{"compound": "tetragonal NiCaO3 (1 0 0)", "space_group": "I4/mcm, tetragonal", "system": "5.0 Å film", "method": "HSEsol", "largest spin moment on one atom [μB]": 0.670}
{"compound": "trigonal Cr2MnSrO8", "space_group": "P-3, trigonal", "system": "substitutional W on the Cr site, 1 in 6", "method": "PBEsol", "remark": "not the ground state", "substitution energy [eV]": -1.13}